First-principles data

Task: estimate the r²SCAN result for ZnTh2HfP2N8 (P1).
Answer: calculated bandgap energy 2.39 eV

Q: What does HSE give for BaAc2O4 (barium actinium oxide) (P63/mmc)?
A: The calculated bandgap energy is 4.33 eV.